Computed values

With r2SCAN, we obtain for RbAlP [P$\bar{3}$m1, #164] a net magnetization of 0.00 μ_B/atom.

Calculations on ZnCo$_{2}$O$_{3}$(O$_{2}$) [C2/m, #12] with r2SCAN yield a net magnetization of 0.00 μ_B/atom.